When Sc4Mo2Ga3C3 (space group C2/c) is calculated with r²SCAN, the elastic constant (C46) is -2.7 GPa.
We ran r²SCAN on monoclinic MgNiAl3 (space group P2_1/m) and found that its elastic constant (C44) is 72.5 GPa, its elastic constant (C55) is 50.4 GPa, its elastic constant (C66) is 55.1 GPa, its elastic constant (C15) is -0.8 GPa, its elastic constant (C25) is -9.6 GPa and its elastic constant (C35) is 16.1 GPa.
When BaLaCuO3 (space group Cmcm) is calculated with r²SCAN (remark: elastically unstable), the elastic constant (C11) is 110 GPa, the elastic constant (C12) is 23.5 GPa, the elastic constant (C13) is 40.8 GPa, the elastic constant (C22) is 56.0 GPa, the elastic constant (C23) is 36.1 GPa and the elastic constant (C33) is 169 GPa.
When orthorhombic Zr3Rh2Cu (space group Cmmm) is calculated with r²SCAN, the elastic constant (C44) is 44.4 GPa, the elastic constant (C55) is 51.0 GPa and the elastic constant (C66) is 28.9 GPa.
We ran r2SCAN+rVV10 on C15H23NO5 (space group P1) and found that its elastic constant (C24) is 0.8 GPa, its elastic constant (C25) is -1.5 GPa, its elastic constant (C26) is 3.1 GPa, its elastic constant (C34) is 3.5 GPa, its elastic constant (C35) is -4.0 GPa and its elastic constant (C36) is 0.0 GPa.
We ran r²SCAN on monoclinic SrAlB3O6F2 (space group P2_1/c) and found that its elastic constant (C44) is 44.0 GPa, its elastic constant (C55) is 38.7 GPa, its elastic constant (C66) is 69.1 GPa, its elastic constant (C15) is 21.5 GPa, its elastic constant (C25) is 22.3 GPa and its elastic constant (C35) is -2.1 GPa.
When CdTe (space group P63/m) is calculated with r2SCAN+rVV10, the elastic constant (C11) is 37.3 GPa, the elastic constant (C12) is 23.8 GPa, the elastic constant (C13) is 25.6 GPa, the elastic constant (C33) is 47.9 GPa and the elastic constant (C44) is 5.3 GPa.
We ran r²SCAN on monoclinic CuSi2P3 (space group Cc) and found that its elastic constant (C46) is -16.6 GPa.
When Ca2CuPdN2 (space group Pmmm) is calculated with r²SCAN, the elastic constant (C44) is 35.2 GPa, the elastic constant (C55) is 39.5 GPa and the elastic constant (C66) is 31.1 GPa.
When C26H24N2NiO2S4 (space group P-1) is calculated with r2SCAN+rVV10, the elastic constant (C24) is 0.8 GPa, the elastic constant (C25) is -0.7 GPa, the elastic constant (C26) is 3.0 GPa, the elastic constant (C34) is -0.2 GPa, the elastic constant (C35) is -4.8 GPa and the elastic constant (C36) is 1.6 GPa.
When monoclinic AgZn2Te3 (space group Cc) is calculated with r2SCAN+rVV10, the elastic constant (C44) is 5.1 GPa, the elastic constant (C55) is 10.5 GPa, the elastic constant (C66) is 14.4 GPa, the elastic constant (C15) is 5.2 GPa, the elastic constant (C25) is -4.8 GPa and the elastic constant (C35) is 0.6 GPa.
When monoclinic YTiF7 (space group P2_1/c) is calculated with r²SCAN, the elastic constant (C11) is 111 GPa, the elastic constant (C12) is 30.0 GPa, the elastic constant (C13) is 45.8 GPa, the elastic constant (C22) is 76.7 GPa, the elastic constant (C23) is 39.6 GPa and the elastic constant (C33) is 108 GPa.